DFT results

* TaNbAsP [Pmm2], +0.75% biaxial strain in the (001) plane: r2SCAN (remark: doubtful) electronic DOS in a window of about ±0.2 eV centered on the Fermi energy 0.086 states/eV per atom
* Sn<sub>3</sub>Zn [P6<sub>3</sub>/mmc]: MS2 electronic DOS in a window of about ±0.2 eV centered on the Fermi energy 0.452 states/eV per atom
* CrMoN2 [P3m1], on the lattice of WMoN2: PBE electronic DOS in a window of about ±0.2 eV centered on the Fermi energy 0.334 states/eV per atom, spin polarisation of the electronic states near the Fermi level 13.57 %, max. atomic spin moment m<sub>s</sub> 2.251 μB
* S<sub>4</sub>VW [P-6m2], biaxial ε<sub>∥</sub> = -3%, (10-10) plane: PBE+D3(BJ) electronic DOS in a window of about ±0.2 eV centered on the Fermi energy 0.364 states/eV per atom, spin polarisation of the electronic states near the Fermi level -30.64 %, max. atomic spin moment m<sub>s</sub> 0.501 μB, energy relative to the unstrained structure 15.60 meV per atom, mean in-plane normal stress in the tension-positive convention -5.298 GPa
* MoSe<sub>2</sub>Te<sub>2</sub>Ti [P-6m2], at the lattice parameters of WMoSe<sub>2</sub>Te<sub>2</sub>: PBEsol electronic DOS in a window of about ±0.2 eV centered on the Fermi energy 0.549 states/eV per atom
* RuNi3Si4 [Pm]: PBEsol electronic DOS in a window of about ±0.2 eV centered on the Fermi energy 0.216 states/eV per atom
* ordered HgS<sub>0.75</sub>Se<sub>0.25</sub> [C2/m]: PBE electronic DOS in a window of about ±0.2 eV centered on the Fermi energy 0.452 states/eV per atom
* Co<sub>3</sub>Cu [P-6m2]: BLYP electronic DOS in a window of about ±0.2 eV centered on the Fermi energy 0.961 states/eV per atom, average Fermi velocity 2.886 10⁵ m/s, spin polarisation of the electronic states near the Fermi level -67.67 %, max. atomic spin moment m<sub>s</sub> 1.650 μB
* Al<sub>3</sub>Co<sub>3</sub>TaTi [Pmm2], P = 6 GPa: r2SCAN electronic DOS in a window of about ±0.2 eV centered on the Fermi energy 0.799 states/eV per atom
* Ag<sub>2</sub>InSn [P3m1]: LDA (remark: doubtful) electronic DOS in a window of about ±0.2 eV centered on the Fermi energy 0.372 states/eV per atom
* Co<sub>3</sub>Fe<sub>2</sub>Pt<sub>3</sub> [P-4m2]: RPBE electronic DOS in a window of about ±0.2 eV centered on the Fermi energy 0.813 states/eV per atom, spin polarisation of the electronic states near the Fermi level -58.96 %, max. atomic spin moment m<sub>s</sub> 3.059 μB
* In<sub>2</sub>NP [P3m1]: SCAN electronic DOS in a window of about ±0.2 eV centered on the Fermi energy 0.099 states/eV per atom